| crystal | space group | case | method | remark | result |
|---|---|---|---|---|---|
| ZnInGaO4 | R3m | P on O's site, ordered model, (3 Ga + 1 Zn)-coordinated O site, charge +1, P relaxed off the site, no free-carrier scattering, 1e20 defects/cm³ | PBEsol (partly with r²SCAN force constants) + T-matrix and Boltzmann transport | the same calculation in r2SCAN missed its lab check on dopants that give free carriers; the real, disordered material conducts heat much less well | mean phonon-defect scattering rate from the mass change alone (1.5 THz) 0.026 ns⁻¹ |
| 3C-carborundum | F-43m | C-site Ti (Ti_{C}), charge +1, 1 unpaired electron, Ti relaxed off the site, like an interstitial beside a vacancy, no free-carrier scattering, 1e20 defects/cm³ | r²SCAN + T-matrix and Boltzmann transport | this method missed its lab check on dopants that give free carriers; leaves out scattering by the defect's spin or reorientation | mean phonon-defect scattering rate from the mass change alone (2 THz) 0.12 ns⁻¹; mean phonon-defect scattering rate from the mass change alone (3 THz) 0.69 ns⁻¹; mean phonon-defect scattering rate from the mass change alone (4 THz) 2.8 ns⁻¹; mean phonon-defect scattering rate from the mass change alone (6 THz) 31 ns⁻¹; mean phonon-defect scattering rate from the mass change alone (8 THz) 100 ns⁻¹; mean phonon-defect scattering rate from the mass change alone (12 THz) 38 ns⁻¹ |